Simulation summary

amorphous InGaZnO4 of low density (5.24 g/cm³), Ga atom (bonded to 4 O; 3.84 Å from the defect) at an O vacancy holding one H (charge -1; as H on metal; the missing O was bonded to 2 In and 1 Ga; nearest metals Ga at 1.8 Å, In at 2.2 Å, In at 2.5 Å, Ga at 3.2 Å and In at 3.5 Å); r²SCAN (remark: such values missed their lab check; a learned potential made the glass; metals trap two of the electrons, and in HSE06 such forms are almost never as stable as charge +1; includes a lasting rearrangement of the glass); quadrupole coupling C_Q of ⁷¹Ga -26.0 MHz; field-gradient asymmetry η 0.63